First-principles data

At the r²SCAN level, trigonal Mg$_2$Zn$_6$Ga (P$\bar{3}$m1, trigonal) shows a bare conduction-electron plasma energy E$_p$ of 5.93 eV, a smallest eigenvalue of the unscreened plasma frequency tensor of 5.51 eV, a lowest bulk plasmon energy of 12.34 eV, a −ε$_1$/ε$_2$ at 633 nm of 0.80, a solar absorptivity of the opaque material of 22 % and a visible light transmission (VLT) through a 10 nm film of 9 %.
At the r²SCAN level, cubic TiTaCo$_2$ (Fm$\bar{3}$m, cubic) shows a bare conduction-electron plasma energy E$_p$ of 4.29 eV, a lowest bulk plasmon energy of 16.91 eV, a solar absorptivity of the opaque material of 48 %, a visible light transmission (VLT) through a 10 nm film of 24 % and a mean imaginary dielectric constant ε₂ due to interband transitions at wavelengths of 800 to 2500 nm of 22.